Calculated properties

compound & space group & method & compression modulus [GPa] \\
\hline
Ba2MgMoO6 & Fm-3m & DFT (PBEsol) & 135 \\
SnPb$_{2}$MgTe$_{4}$ & C2/m, no. 12 & PET-OMat-S (machine-learned potential) & 41 \\
Hg$_{2}$STe & I-42d, no. 122 & DFT (PBEsol) & 50 \\
CaBaP$_{2}$As$_{2}$ & P-1, no. 2 & MACE-MPA-0 (machine-learned potential) & 41 \\